Calculated properties

Compound & Theory & Remark & 0 K thermochemical threshold energy [eV] \\
\hline
gas-phase dissociative electron attachment e⁻ + RhCp(CO)(NMe3) → RhCp(CO)⁻ + NMe3 & r2SCAN-D4//ωB97X-D3(BJ) & not checked against measurements & -0.14 \\
gas-phase electron-impact dissociative ionization e + ZrCl$_3$I → ZrCl$_2$I⁺ + Cl + 2e & CCSD(T)//ωB97X-D3(BJ) & not checked against measurements & 12.58 \\